{"compound": "gaseous SiH2ClBr", "system": "name: bromochlorosilane", "method": "B2GP-PLYP-D3(BJ)//ωB97X-D3(BJ)", "remark": "not checked against measurements", "adiabatic electron affinity [eV]": 0.46, "vertical detachment energy of the anion [eV]": 2.54}
{"compound": "zinc-blende SiGe", "system": "interstitial Si, an ordered alloy, charge +1, spin 1/2, about C1 symmetry, nucleus: Si with 4 Ge at 2.38 to 2.40 Å, 3.47 Å from the atom with the most spin", "method": "DD-PBE0 on HSE06 geometries", "remark": "this charge is never the stable one; sensitive to the k-mesh", "site spin magnetisation (Voronoi-cell integration) [electrons]": 0.019}
{"compound": "α-quartz silicon dioxide", "space_group": "P3221, trigonal", "system": "O-site C complexed with O-site C, charge -1, spin 1/2, about C1 symmetry, nucleus: O with 2 Si at 1.59 to 1.63 Å, 3.66 Å from the atom with the most spin", "method": "HSE06", "¹⁷O Fermi contact term [MHz]": -23.6, "¹⁷O anisotropic hfi parameter (A∥ − a)/2 [MHz]": -1.66, "nuclear quadrupole coupling constant of ¹⁷O [MHz]": -5.47, "asymmetry parameter of the electric-field-gradient (EFG) tensor": 0.10, "site spin magnetisation (Voronoi-cell integration) [electrons]": 0.015, "spin-up minus spin-down s occupation in the atom's PAW sphere [electrons]": 0.003}
{"compound": "gas-phase dissociative ionization e⁻ + BBr3(OMe2) → BBr3 + Me2O⁺ + 2 e⁻", "method": "PBE0-D3(BJ)//ωB97X-D3(BJ)", "remark": "not checked against measurements", "minimum energy thermochemically required for the reaction at 0 K [eV]": 10.12}
{"compound": "an isolated pair of neutral Si and Ge atoms", "system": "lowest electronic state found, relative to the separate atoms", "method": "scalar-relativistic MP2", "remark": "not checked against measurements", "V(r = 0.5 Å) [eV]": 889.1, "V(r = 0.6 Å) [eV]": 509.9, "V(r = 0.7 Å) [eV]": 289.2, "V(r = 0.8 Å) [eV]": 169.6, "V(r = 0.9 Å) [eV]": 104.2, "V(r = 1 Å) [eV]": 66.55}
{"compound": "amorphous In-Ga-O with In:Ga = 2:1", "system": "In atom (bonded to 5 O; to 4 O without the defect; 3.97 Å from the defect) at an O vacancy holding one H (charge +1; as H on metal; the missing O was bonded to 1 In and 2 Ga; nearest metals Ga at 2.1 Å, Ga at 2.5 Å, In at 3.1 Å, Ga at 3.2 Å and Ga at 3.6 Å)", "method": "r²SCAN", "remark": "not checked against measurements; a learned potential made the glass; without the cell's charged background, about 0.2 eV higher per unit of positive charge; with the core hole its sign may differ", "initial-state In 1s core-level binding energy shift relative to the In average in the defect-free film [eV]": 0.21, "initial-state In 1s core-level binding energy shift relative to the same atom in the defect-free structure [eV]": 0.13}
{"compound": "amorphous In-Ga-Zn-O (In:Ga:Zn = 5:1:6)", "system": "O atom (bonded to 1 In, 1 Ga and 1 Zn; 3.51 Å from the defect) at an O vacancy holding one H (charge +1; as H on metal; the missing O was bonded to 1 In, 1 Ga and 1 Zn; nearest metals Ga at 1.8 Å, In at 2.0 Å, Zn at 2.8 Å, In at 3.4 Å and Zn at 3.7 Å)", "method": "LAK on r2SCAN geometries", "remark": "such values missed their lab check; a learned potential made the glass", "¹⁷O C_Q [MHz]": 3.85}
{"compound": "gas-phase reaction PtHMe(cod) → Pt(cod) + CH4", "system": "cod: 1,5-cyclooctadiene", "method": "CCSD(T)//PBE0-D3(BJ)", "remark": "not checked against measurements", "enthalpy change of the reaction at 298 K [kJ/mol]": 158.9}
{"compound": "the gas-phase reaction SnH3Et → SnH2 + C2H6", "method": "PBE0-D3(BJ)", "transition-state imaginary wavenumber (magnitude) [cm⁻¹]": 1118, "r‡(Sn···H), breaking [Å]": 1.699, "r‡(Sn···C), breaking [Å]": 2.500, "length of the incipient C-H bond at the first-order saddle point [Å]": 1.805}
{"compound": "amorphous In-Ga-Zn-O (In:Ga:Zn = 1:4:1)", "system": "O atom (bonded to 2 Ga and 1 Zn; 3.18 Å from the defect) at an O vacancy (charge 0; the missing O was bonded to 3 Ga; nearest metals Ga at 1.6 Å, Ga at 1.7 Å, Ga at 2.4 Å, Ga at 2.8 Å and Ga at 3.2 Å)", "method": "r²SCAN", "remark": "not checked against measurements; a learned potential made the glass; with the core hole its sign may differ", "initial-state O 1s core-level binding energy shift relative to the O average in the defect-free film [eV]": -0.32, "initial-state O 1s core-level binding energy shift relative to the same atom in the defect-free structure [eV]": 0.14}
{"compound": "1T-hafnium disulphide", "space_group": "P-3m1, trigonal", "system": "Hf-site Nb", "method": "DD-RSH-CAM", "remark": "this method missed its lab check", "highest stable charge state [e]": 1, "lower limit of the stable charge states [e]": -1}
{"compound": "Co/Si-terminated CoSi(100) with adsorbed SiCl3N(CH3)2", "method": "detailed balance with unit sticking on r2SCAN+rVV10//rev-vdW-DF2", "remark": "the same calculation in rev-vdW-DF2 missed its lab check on binding energies; an adsorbed state has a lower form, perhaps behind a barrier; the slab's lower magnetic state isn't used", "log₁₀ of the desorption rate coefficient in s⁻¹ at 200 °C": 6.0, "log₁₀ of the desorption rate coefficient in s⁻¹ at 300 °C": 8.0, "log₁₀ of the desorption rate coefficient in s⁻¹ at 400 °C": 9.4}
{"compound": "clean RuAl(110) surface", "system": "Cl atom (bonded to W; one of 3 alike) of intact adsorbed WCl6, at a coverage of 1.00/nm²", "method": "RPBE ΔSCF on r2SCAN+rVV10 geometries", "remark": "not checked against measurements; at best metastable, as a reacted form is lower; a charge-transfer final state, so the main line may lie higher", "chemical shift of the chlorine 2p3/2 binding energy relative to chlorine bonded to tungsten in WCl6 vapour, corrected by adding the work function of the adsorbate-free surface [eV]": -2.96}
{"compound": "gas-phase dissociative electron attachment e⁻ + n-C3F7I → CF3CF2CFI⁻ + F", "system": "parent molecule: heptafluoro-1-iodopropane", "method": "r2SCAN-D4//ωB97X-D3(BJ)", "remark": "not checked against measurements", "minimum energy thermochemically required for the reaction at 0 K [eV]": 2.51}
{"compound": "Zn-Hf co-doped wurtzite AlN with 8.33% Zn and 8.33% Hf on the cation sites", "system": "(0001) film, -1% biaxial strain, one Al40Zn4Hf4N48 SQS", "method": "r2SCAN+rVV10", "remark": "this method missed its lab check", "kt^2 [%]": 6.7}
{"compound": "Ag in place of one Ru atom 4.2 Å below the Ru(0001) surface", "method": "rev-vdW-DF2", "height of Ag relative to the top atomic plane of the clean surface [Å]": -4.20, "shift of Ag from its lattice site [Å]": 0.01, "closest silver–ruthenium contact distance [Å]": 2.70, "Ag Bader charge [e]": -0.15, "maximum host-atom displacement [Å]": 0.07}
{"compound": "Cl atom loss from gaseous CuCl(C2H4) to form Cu(C2H4)", "method": "PBE0-D3(BJ)//ωB97X-D3(BJ)", "remark": "not checked against measurements", "D_0 [eV]": 5.08}
{"compound": "the reaction Mo((CH3)3CN)2(N(CH3)2)2* → Mo((CH3)3CN)2(N(CH3)2)* + N(CH3)2* on Mo(110) precovered with 9.1 H per nm²", "system": "1.75 nm² cell", "method": "rev-vdW-DF2", "d(Mo–N) at the transition state for the bond being cleaved [Å]": 2.81, "magnitude of the imaginary vibrational wavenumber at the saddle point, slab kept rigid [cm⁻¹]": 216, "total net Bader charge of the adsorbed species in the TS geometry [e]": -1.55, "zero-point vibrational energy correction to the forward reaction barrier [eV]": -0.03}
{"compound": "substrate-free film of 10 cation planes cut parallel to (110) from a halite-type GaN crystal (Fm-3m)", "system": "pristine surface", "method": "PBEsol on r2SCAN+rVV10 geometries", "remark": "not checked against measurements", "energy of the crystal that it was cut from relative to the bulk wurtzite (P63mc) phase [meV per cation]": 873.2}
{"compound": "gas-phase conversion of Ti(CH3)Cl3 to TiCl4 via protonolysis by HCl with release of CH4", "method": "transition-state theory with Eckart tunneling on ωB97M-V//ωB97X-D3(BJ)", "remark": "this method missed its lab check on rates", "base-10 logarithm of the limiting high-pressure rate constant k∞ in cm³ molecule⁻¹ s⁻¹ at 100 °C": -22.6, "base-10 logarithm of the limiting high-pressure rate constant k∞ in cm³ molecule⁻¹ s⁻¹ at 200 °C": -20.7, "base-10 logarithm of the limiting high-pressure rate constant k∞ in cm³ molecule⁻¹ s⁻¹ at 300 °C": -19.4, "base-10 logarithm of the limiting high-pressure rate constant k∞ in cm³ molecule⁻¹ s⁻¹ at 400 °C": -18.5}
{"compound": "tantalum disilicide", "space_group": "P6222, hexagonal", "system": "Mo diffusion via vacancies, substituting for Ta, as a complex with a vacant Ta site", "method": "r²SCAN", "remark": "not checked against measurements", "binding energy of the solute–vacancy pair (positive values mean binding) [eV]": 0.20}
{"compound": "MeSH adsorbed on bare monoclinic WO3(001)", "system": "coverage 0.92 per nm², intact", "method": "r2SCAN+rVV10", "remark": "not checked against measurements", "adsorption energy (negative if bound) [eV]": -1.09}
{"compound": "amorphous In-Ga-Zn-O (In:Ga:Zn = 1:3:2)", "system": "Ga atom (neighbours O at 1.84, 1.89, 2.03 and 2.13 Å; H at 1.62 Å; nearest metal Zn at 2.83 Å; 1.62 Å from the defect) at an O vacancy holding one H (charge +1; as H on metal; the missing O was bonded to 3 Ga and 1 Zn; nearest metals Ga at 1.8 Å, Ga at 2.2 Å, Ga at 2.3 Å, Zn at 2.3 Å and Ga at 2.9 Å)", "method": "r²SCAN", "remark": "not checked against measurements; a learned potential made the glass; without the cell's charged background, about 0.2 eV higher per unit of positive charge; with the core hole its sign may differ", "initial-state Ga 1s core-level binding energy shift relative to the Ga average in the defect-free film [eV]": 0.39, "initial-state Ga 1s core-level binding energy shift relative to the same atom in the defect-free structure [eV]": 0.32}
{"compound": "zirconium mononitride", "space_group": "Fm-3m, cubic", "system": "freestanding 0.46 nm (100) film, 2 monolayers", "method": "RPBE on rescaled r2SCAN geometries", "remark": "not checked against measurements", "energy per atom relative to the bulk crystal at 0 K [eV atom⁻¹]": 0.404, "excess energy per unit nominal surface area at 0 K [J/m²]": 1.22}